According to r2SCAN, tetragonal ditantalum silicide (space group I4/mcm, #140) has a density ρ of 13.48 g/cc, a cohesive energy of 7.47 eV per atom and a density of states at the Fermi level of 0.474 per eV per atom. When Ta2Si (I4/mcm) is measured, the density is 13.5 g/cm³ (C16).

According to r2SCAN+rVV10, monoclinic W3Te2S4 (space group C2, #5) has a density ρ of 8.21 g/cc, an E_compound − E_competing phases of 28 meV per atom and a cohesive energy of 5.32 eV per atom.

According to r2SCAN, tetragonal Gd4Bi2O9 (space group I4/m, #87) has a density ρ of 7.54 g/cc, an E_compound − E_competing phases of 26 meV per atom and a cohesive energy of 5.99 eV per atom.

According to r2SCAN+rVV10, As2Te3 (space group Pnma) has a density ρ of 5.83 g/cc, an E_compound − E_competing phases of 19 meV per atom and a cohesive energy of 2.71 eV per atom. Experimentally, As2Te3 (C2/m) has a cohesive energy of 2.64 eV per atom (heats of formation). Experimentally, As2Te3 (monoclinic, C2/m) has a density of 6 g/cm³ (single crystal, 293 K).